Simulation summary

AgAl (Cmcm) / DFT-r2SCAN / DOS within ~0.2 eV of E_F 0.254 states/eV per atom / ⟨v_F⟩ 10.93 10⁵ m/s
triclinic AlInAg2SSe3 (P1) / DFT-PBEsol / harmonic mean of the directional hole effective masses 0.271 mₑ / median ħω of optical transitions 4.309 eV
TiV15 (Pm-3m) / DFT-r2SCAN / V/N 13.5 Å3/atom
tetragonal In2CoSc3 (P4/mmm) / DFT (LDA) / DOS within ~0.2 eV of E_F 0.763 states/eV per atom / largest local magnetic moment (spin contribution) 0.255 μ_B
trigonal PtIrBaS6 (P312) / DFT-r2SCAN / DOS within ~0.2 eV of E_F 0.900 states/eV per atom
orthorhombic Pb2Cd2SeTe3 (Amm2) / BLYP (remark: doubtful: it includes the strain energy of another functional's geometry) / ΔE_f -0.44 eV/atom
trigonal GaIn5P6 (P3m1), (0001) plane strained biaxially by -2% / DFT-r2SCAN / a-axis length 4.030 angstrom / lattice constant c 20.54 angstrom / calculated density 4.770 g/cm3 / mean nearest-neighbour (NN) spacing 2.479 angstrom / minimum first-shell coordination distance d_min of P 2.365 angstrom / maximum distance from P to its first-shell neighbors 2.562 angstrom
monoclinic ZnPbMg2Te4 (Pm), uniaxial strain ε = +0.5% along [100] / DFT-PBEsol / median ħω of optical transitions 3.727 eV / strain energy 0.075 meV per atom / uniaxial stress (+ tensile, − compressive) 0.157 GPa